| Compound | Symmetry | Functional | Plasma frequency ωp [eV] | RMS Fermi velocity [×10⁵ m/s] | λ × ρ0 [×10⁻¹⁶ Ω m²] | Lowest plasma frequency ωp [eV] | Largest principal plasma frequency [eV] | Resistivity × MFP along the best axis [×10⁻¹⁶ Ω m²] |
|---|---|---|---|---|---|---|---|---|
| Ag7 S3 Se1 | Cm, no. 8 | r²SCAN | 1.72 | 2.63 | 46.4 | 0.89 | 2.42 | 23.4 |